formula; case; theory; remark; result
near-interface V_O, monoclinic ZrO2(001) on amorphous SiO2; 0.2 Å into the monoclinic ZrO2 from interface 1, total charge 0, reaction: the O vacancy + H2 → 2 H on its cations; HISS + transition-state theory with a kT/h prefactor; "one path at one site in one model; not checked against measurements"; "log10 of the zero-point-corrected forward rate per second (at 125 °C) 3.1; log10 of the zero-point-corrected forward rate per second (at 400 °C) 7.3; log10 of the zero-point-corrected reverse rate per second (at 125 °C) -10.4; log10 of the zero-point-corrected reverse rate per second (at 400 °C) -0.7"
oxygen vacancy (V_O) close to the interface between amorphous HfO2 and amorphous SiO2; 1.4 Å into the amorphous SiO2 from interface 2, total charge +1, reaction: H in the O vacancy → the vacancy + H on a nearby anion; HSE06 + transition-state theory with a kT/h prefactor; "one path at one site in one model; an end point may not be fully relaxed; may include a change elsewhere in the stack; more than one step, with one saddle converged; the reactants have a lower arrangement; not checked against measurements"; "log10 of the zero-point-corrected forward rate per second (at 125 °C) -25.1; log10 of the zero-point-corrected forward rate per second (at 400 °C) -9.3"
regular Si-O bond in the near-interface region of SiO2 on the (1-100) surface of GaN; 1.3 Å into the amorphous SiO2 from interface 1, total charge 0, reaction: among the atoms of Si-O + a free H atom, a step that forms O-H; LC-ωPBE + transition-state theory with a kT/h prefactor; "one path at one site in one model; a more direct path may be much lower; not checked against measurements"; "log10 of the zero-point-corrected forward rate per second (at 125 °C) -5.8; log10 of the zero-point-corrected forward rate per second (at 400 °C) 2.1"
O vacancy near the interface of SiO2 on Si0.75Ge0.25(001) at the in-plane lattice constant of Si; 0.9 Å into the Si0.75Ge0.25 from interface 1, total charge 0, reaction: Si-Si + HCl → Si-Cl + H-Si; RPBE + transition-state theory with a kT/h prefactor; "one path at one site in one model; an end point may not be fully relaxed; more than one step, with one saddle converged; not checked against measurements"; "log10 of the zero-point-corrected forward rate per second (at 125 °C) 6.4; log10 of the zero-point-corrected forward rate per second (at 400 °C) 9.3; log10 of the zero-point-corrected reverse rate per second (at 125 °C) -4.2; log10 of the zero-point-corrected reverse rate per second (at 400 °C) 3.0"
Ge_2O≡Ge dangling bond near the Ge(001)/HfO2 interface; 0.4 Å into the Ge from interface 2, the lower (001) face of Ge against HfO2, total charge 0, reaction: Ge-H → bare Ge + H in a nearby bond; HISS + transition-state theory with a kT/h prefactor; "one path at one site in one model; more than one step, with one saddle converged; not checked against measurements"; "log10 of the zero-point-corrected forward rate per second (at 125 °C) -10.9; log10 of the zero-point-corrected forward rate per second (at 400 °C) -1.0; log10 of the zero-point-corrected reverse rate per second (at 125 °C) 6.7; log10 of the zero-point-corrected reverse rate per second (at 400 °C) 9.4"
Ge dangling bond back-bonded to three Ge atoms near the Al2O3/Ge(001) interface; 0.7 Å into the Ge from interface 1, the upper (001) face of Ge against Al2O3, total charge 0, reaction: Ge• + NH3 → Ge-NH2 + H; LC-ωPBE + transition-state theory with a kT/h prefactor; "one path at one site in one model; the bonds that change differ from those named; the released atom ends up bonded, not free; a carrier stays in the bands, so the reacting atoms have another charge; not checked against measurements"; "log10 of the zero-point-corrected forward rate per second (at 125 °C) -1.4; log10 of the zero-point-corrected forward rate per second (at 400 °C) 4.7; log10 of the zero-point-corrected reverse rate per second (at 125 °C) -7.2; log10 of the zero-point-corrected reverse rate per second (at 400 °C) 1.2"
a Si dangling bond (backed by two Si and one O) near the interface of SiO2 on Si(001); 1.2 Å into the Si from interface 1, total charge 0, reaction: Si-H + HCl → Si-Cl + H2; HSE06 + transition-state theory with a kT/h prefactor; "one path at one site in one model; the reactants have a lower arrangement; not checked against measurements"; "log10 of the zero-point-corrected forward rate per second (at 125 °C) 2.0; log10 of the zero-point-corrected forward rate per second (at 400 °C) 6.7"
Ga3≡As• dangling bond near the HfO2/GaAs(110) interface; 1.2 Å into the GaAs from interface 2, the lower (110) face of GaAs against HfO2, total charge 0, reaction: As• + NH3 → As-NH2 + H; RPBE + transition-state theory with a kT/h prefactor; "one path at one site in one model; the released atom ends up bonded, not free; more than one step, with one saddle converged; not checked against measurements"; "log10 of the zero-point-corrected forward rate per second (at 125 °C) -11.0; log10 of the zero-point-corrected forward rate per second (at 400 °C) -1.0"